Computed values

1. NiAl5 (I4/mcm), Si_Al (10-fold site), substituted fraction x = 1/40: r²SCAN+SOC energy of substitution 0.51 eV
2. Mg2Pd3Sn3 (P6_3/mcm), Li_Mg, substituted fraction x = 1/8: r2SCAN energy of substitution -0.23 eV
3. L12 Ni3Ge, Mn_Ge, substituted fraction x = 1/8: r2SCAN energy of substitution 0.49 eV
4. MgLa2Cu4Si3 (C222), Al substituting for Si (5-fold site), 1 in 9: HSE06 energy of substitution 0.67 eV
5. CoPtNi3Al5 (P4mm), Hg_Al (site 5 of 5), substituted fraction x = 1/20: BEEF-vdW (remark: doubtful: it includes the strain energy of another functional's geometry) energy of substitution 2.54 eV
6. Sr6NbO8 (I4/mmm), S_O (6-fold site), substituted fraction x = 1/16: SevenNet-l3i5 (machine-learned potential) energy of substitution 2.80 eV
7. C11b Cr2Al, Zn_Cr, substituted fraction x = 1/18: HSE06 energy of substitution -0.15 eV
8. stannite-type Cu2CdSiTe4, Bi_Cu, substituted fraction x = 1/8: optPBE-vdW (remark: doubtful: it includes the strain energy of another functional's geometry) energy of substitution 2.20 eV
9. InGaAl2N4 (Amm2), As substituting for N (next to 2 Al and 2 Ga), 1 in 32: HSE06 energy of substitution 2.00 eV
10. AgBC4N4 (P-43m), Zn_N, substituted fraction x = 1/16: r²SCAN+D3(BJ) (remark: doubtful: it includes the strain energy of another functional's geometry) energy of substitution 4.95 eV
11. Nb2AlC MAX phase (P6_3/mmc), Ni_Al, substituted fraction x = 1/8: PET-OMat-S (machine-learned potential) energy of substitution 1.17 eV
12. Cu9Zn2Ge (P4/mmm), Cd_Zn, substituted fraction x = 1/8: HSE06 energy of substitution 0.47 eV